Computed values

Compound, Symmetry, Method, Result
AlPd2ScSr, I-4m2, DFT (r2SCAN), bulk elastic modulus 74 GPa
Ag2AtF·H2O, P21, r2SCAN+rVV10, energy above the hull (EAH) 0.0 meV per atom; ρ_calc 6.82 g cm⁻³; energy of formation including the spin-orbit interaction -0.842 eV/atom
CaMg9Zn2, I41/amd, DFT (r2SCAN), imaginary dielectric function ε2 (interband only) at 0.5 eV 117; imaginary dielectric function ε2 (interband only) at 0.75 eV 111; imaginary dielectric function ε2 (interband only) at 1 eV 93; imaginary dielectric function ε2 (interband only) at 1.25 eV 57; imaginary dielectric function ε2 (interband only) at 1.5 eV 39; imaginary dielectric function ε2 (interband only) at 2 eV 18
Sc4Cu3Te8, Imm2, r2SCAN+rVV10, average Bader charge of Cu 0.21 e; average Bader charge of Sc 1.66 e; average Bader charge of Te -0.91 e